Computed values

[r2SCAN+D3(BJ)-ATM] In6NP5 in Pmm2: energy of formation = -0.26 eV per atom
[LDA] ordered HgS₀.₄Se₀.₄Te₀.₂ in I4̄m2, #119 (remark: doubtful: it includes the strain energy of another functional's geometry): energy of formation = -0.18 eV per atom